Computed values

Within r2SCAN+rVV10, an unsupported 5-cation-layer Hf0.5Zr0.5O2 (011) slab cleaved from the centrosymmetric orthorhombic Pbcn phase (indexed on a 4.9 × 5.7 × 5.2 Å cell, Hf and Zr in alternate planes, bare) (remark: not checked against measurements; it may have no barrier to the lower form; only metastable) is found to have a spacing between cation layers 1 and 2 (counted from the face with the higher vacuum level) of 1.778 Å, a spacing between cation layers 2 and 3 (counted from the face with the higher vacuum level) of 1.921 Å, a spacing between cation layers 3 and 4 (counted from the face with the higher vacuum level) of 1.965 Å and a spacing between cation layers 4 and 5 (counted from the face with the higher vacuum level) of 1.740 Å.
an antipolar Pbca ZrO2 (100) slab in vacuum (4 cation layers) (indexed on a 10.1 × 5.3 × 5.1 Å cell, bare) was studied in r2SCAN+rVV10 (remark: not checked against measurements), where its spacing between cation layers 1 and 2 (counted from the surface, mean of both faces) equals 2.270 Å and its spacing between cation layers 2 and 3 (counted from the surface, mean of both faces) equals 2.721 Å.
Within r2SCAN+rVV10, an unsupported 8-cation-layer HfO2 (112) slab cleaved from the tetragonal P42/nmc phase (indexed on a 3.6 × 3.6 × 5.2 Å cell, with 3 × (O replaced by 2 F) on each face per 36 Å² cell) (remark: not checked against measurements; the film left that phase as it relaxed, and what it became depends on the search) is found to have a spacing between cation layers 1 and 2 (counted from the surface, mean of both faces) of 1.732 Å, a spacing between cation layers 2 and 3 (counted from the surface, mean of both faces) of 1.964 Å, a spacing between cation layers 3 and 4 (counted from the surface, mean of both faces) of 1.909 Å and a spacing between cation layers 4 and 5 (counted from the surface, mean of both faces) of 1.801 Å.
a free-standing (10-10) film of 12 cation layers cut from α (corundum, R-3c) Al2O3 (indexed on a 4.8 × 4.8 × 13.0 Å cell, with 3 HCl taken up on each face per 62 Å² cell) was studied in r2SCAN+rVV10 (remark: not checked against measurements), where its spacing between cation layers 1 and 2 (counted from the surface, mean of both faces) equals 1.238 Å, its spacing between cation layers 2 and 3 (counted from the surface, mean of both faces) equals 1.430 Å, its spacing between cation layers 3 and 4 (counted from the surface, mean of both faces) equals 1.352 Å, its spacing between cation layers 4 and 5 (counted from the surface, mean of both faces) equals 1.381 Å, its spacing between cation layers 5 and 6 (counted from the surface, mean of both faces) equals 1.366 Å and its spacing between cation layers 6 and 7 (counted from the surface, mean of both faces) equals 1.375 Å.
Within r2SCAN+rVV10, a free-standing (0001) film of 2 cation layers cut from hexagonal (P-3m1) La2O3 (indexed on a 3.9 × 3.9 × 6.1 Å cell, bare) (remark: not checked against measurements) is found to have a spacing between cation layers 1 and 2 (counted from the surface, mean of both faces) of 2.984 Å.
Within r2SCAN+rVV10, a β-Ga2O3(001) slab in vacuum (6 cation layers, bulk space group C2/m) (indexed on a 12.2 × 3.0 × 5.8 Å cell, 2×1 cell, with 1 × (O added as a peroxide) on each face per 37 Å² cell) (remark: not checked against measurements) is found to have a spacing between cation layers 1 and 2 (counted from the surface, mean of both faces) of 2.744 Å, a spacing between cation layers 2 and 3 (counted from the surface, mean of both faces) of 2.931 Å and a spacing between cation layers 3 and 4 (counted from the surface, mean of both faces) of 2.707 Å.
Within r2SCAN+rVV10, a free-standing (110) film of 4 cation layers cut from rutile (P42/mnm) GeO2 (2×1 cell, with 5 H2O taken up on each face per 36 Å² cell) (remark: not checked against measurements) is found to have a spacing between cation layers 1 and 2 (counted from the surface, mean of both faces) of 3.116 Å and a spacing between cation layers 2 and 3 (counted from the surface, mean of both faces) of 3.115 Å.
Within r2SCAN+rVV10, a (0001)-cut slab of B4 (wurtzite, P63mc) GaN with 7 cationic layers and vacuum on both sides (bare) (remark: not checked against measurements) is found to have a spacing between cation layers 1 and 2 (counted from the polarization's positive face) of 2.631 Å, a spacing between cation layers 2 and 3 (counted from the polarization's positive face) of 2.583 Å, a spacing between cation layers 3 and 4 (counted from the polarization's positive face) of 2.577 Å, a spacing between cation layers 4 and 5 (counted from the polarization's positive face) of 2.576 Å, a spacing between cation layers 5 and 6 (counted from the polarization's positive face) of 2.584 Å and a spacing between cation layers 6 and 7 (counted from the polarization's positive face) of 2.607 Å.
a freestanding (001)-oriented brookite (Pbca) TiO2 film 6 cation layers thick (indexed on a 9.2 × 5.4 × 5.1 Å cell, in-plane lattice relaxed, with areas as cut, bare) was studied in r2SCAN+rVV10 (remark: not checked against measurements), where its spacing between cation layers 1 and 2 (counted from the surface, mean of both faces) equals 2.789 Å, its spacing between cation layers 2 and 3 (counted from the surface, mean of both faces) equals 2.534 Å and its spacing between cation layers 3 and 4 (counted from the surface, mean of both faces) equals 2.540 Å.
Within r2SCAN+rVV10, a free-standing (10-10) film of 6 cation layers cut from wurtzite (P63mc) ZnO (2×1 cell, with 1 NH3 taken up on each face per 34 Å² cell) (remark: not checked against measurements; sensitive to the arrangement of H) is found to have a spacing between cation layers 1 and 2 (counted from the face with the higher vacuum level) of 2.737 Å, a spacing between cation layers 2 and 3 (counted from the face with the higher vacuum level) of 2.790 Å, a spacing between cation layers 3 and 4 (counted from the face with the higher vacuum level) of 2.795 Å, a spacing between cation layers 4 and 5 (counted from the face with the higher vacuum level) of 2.790 Å and a spacing between cation layers 5 and 6 (counted from the face with the higher vacuum level) of 2.737 Å.
a free-standing (10-10) film of 6 cation layers cut from wurtzite (P63mc) AlN (2×1 cell, with 3 HF taken up on each face per 31 Å² cell) was studied in r2SCAN+rVV10 (remark: not checked against measurements), where its spacing between cation layers 1 and 2 (counted from the surface, mean of both faces) equals 2.687 Å, its spacing between cation layers 2 and 3 (counted from the surface, mean of both faces) equals 2.687 Å and its spacing between cation layers 3 and 4 (counted from the surface, mean of both faces) equals 2.687 Å.